DFT results

Within harmonic transition-state theory on rev-vdW-DF2, the reaction Ir(MeCp)(chd)* → Ir(cyclo[C(CH2)CHCHCHCH])(chd)* + H* on Ir(111) precovered with 3.7 NH per nm² (1.61 nm² cell, chd: 1,3-cyclohexadiene) (remark: this method missed its lab check on clean surfaces' barriers; the search may have missed a lower arrangement of the layer; may be too fast, as any rise to the separated fragments isn't counted) is found to have a log10(kf/s⁻¹) at 200 °C of 2.2, a log10(kf/s⁻¹) at 300 °C of 4.0 and a log10(kf/s⁻¹) at 400 °C of 5.3.